Within DFT-r2SCAN, MgZnC2N4 [I212121] (remark: doubtful) is found to have a direction-averaged hole mass mh (harmonic mean) of 2.082 mₑ.